First-principles data

DFT (r2SCAN) predicts that a (110)-oriented Hf$_5$C$_4$N surface (I4/m) (10.3 Å thick film) has a density of states within about 0.2 eV of the Fermi energy of 0.143 states/eV per atom.
DFT-LDA predicts that the (11-20) surface of Np2NSb (R-3m) (6.7 Å film) has a density of states within about 0.2 eV of the Fermi energy of 3.191 states/eV per atom and a spin polarization near the Fermi level of 79.89 %.
SOGGA gives a neutral yttrium-site vacancy (V$_{Y}$) in YMo$_2$Si$_2$C (P4/mmm) (vs. pure elements, 48 atoms/cell) (remark: doubtful: it includes the strain energy of another functional's geometry) a ΔE$_f$ of 5.1 eV.
PET-OMat-S (machine-learned potential) predicts that Co6Al5Ge (Cmmm) has an atomic volume of 12 Å³ per atom.
DFT (PBEsol) predicts that a (100)-oriented Ti$_3$TaW$_4$ surface (Cmm2) (4.7 Å thick film) has a density of states within about 0.2 eV of the Fermi energy of 1.185 states/eV per atom.
hybrid DFT (HSE06) predicts that Ga substituting for Si (next to 2 Si) in Y3Si4 (Cmcm) (1 in 16) (remark: doubtful: it includes the strain energy of another functional's geometry) has an energy of substitution of 0.5 eV.
LDA (VWN) predicts that ScNi6Si6 (P6/mmm) has a density of states within about 0.4 eV of the Fermi energy of 0.502 states/eV per atom.
DFT (r2SCAN) gives a neutral oxygen-site vacancy (v$_{O}$) (site 4 of 4) in Na$_2$SVO$_4$F$_3$ (P$\bar{1}$) (cell size N$_{atoms}$ = 44) a mean radial shift ⟨Δr⟩ of the defect's first neighbours (negative if inward) of -0.177 Å and a maximum change in position of a host atom of 0.204 Å.